Simulation summary

formula  system  functional  remark  stable charge with the Fermi level at the VBM of amorphous InGaZnO4 [e]  stable charge with the Fermi level at the CBM of amorphous InGaZnO4 [e]
O vacancy with 2 added Cl near the a-SiO₂/a-InGaZnO₄ interface (model 2)  within non-crystalline InGaZnO₄, 1.2 Å from interface no. 1  HISS  one site in one model; shallow levels aren't counted; includes a wider rearrangement of the stack  2  0.00